Computed values

ordered ZnSe0.25S0.75 (P-43m, #215), sodium incorporated on the zinc sublattice (NaZn), an ordered alloy by HSE06 hybrid DFT (remark: this charge state isn't settled) → distance from the Na atom to its nearest neighbour, S (charge +1) 2.56 Å, displacement of the Na atom from the lattice site (charge +1) 1.50 Å, distance from the Na atom to its nearest neighbour, S (charge -1) 2.54 Å, displacement of the Na atom from the lattice site (charge -1) 0.14 Å